{"compound": "Ta2O5", "space_group": "Cmmm, orthorhombic", "system": "started as P2/m", "method": "r2SCAN0", "remark": "doubtful: it includes the strain energy of another functional's geometry", "energy per atom referenced to the Cmmm structure [meV per atom]": 0.01}